Simulation summary

Pt3Ag5 (space group P4/mmm) was studied in PET-OMAD-S (machine-learned potential) (remark: without LO-TO splitting), where its ω_max(Γ) equals 183 cm-1. the strontium peroxide(100) surface (space group No. 71) (d_slab = 10.5 Å) was studied in HSE06, where its mean distance to the closest neighbouring atom equals 1.815 angstrom, its extent of the slab's atomic coordinates along the surface normal equals 8.311 angstrom and its closest atom–atom distance equals 1.466 angstrom. The neutral Va_Cd defect (site 4 of 5) in Cd5S4Se2Zn (space group No. 8) (24 atoms per supercell) was studied in PBEsol (remark: doubtful: the moment doesn't fit the electron count, so bands are partly filled on this k-mesh), where its total magnetization of the cell equals 0.517 μ_B and its maximum atom-resolved spin moment equals 0.132 μ_B. the zircon-type scandium arsenate(110) surface (space group No. 141) (d_slab = 4.8 Å) was studied in LDA, where its surface formation energy equals 1.1 J m⁻². Sc5SnTe5 (space group No. 12) was studied in r2SCAN+SOC, where its theoretical energy band gap equals 0.0 eV. Within r2SCAN, the neutral Va_Au defect (site 3 of 3) in AgAu4Ge3La2 (space group No. 115) (30-atom host supercell, chemical potentials taken from the elemental phases) is found to have an energy of formation of 0.4 eV. Within r2SCAN, Nb-site vanadium in Nb2NiSi2 (space group No. 71) (dopant: V, 12.5%) is found to have an a-axis lattice constant of 3.617 angstrom, a lattice parameter b of 5.023 angstrom, a length of lattice vector c of 7.677 angstrom, a mean dopant–neighbour distance over the 15 closest atoms of 2.884 angstrom and a volume change per atom of -1.295 %. Within RS-DDH, the Hf_Ba defect in Ba2LaO6Ta (space group No. 148) (1 in every 8 substituted) is found to have a theoretical widest band gap in the vicinity of the Fermi level of 4.085 eV and a theoretical energy separation between the highest filled and lowest empty states of 1.628 eV.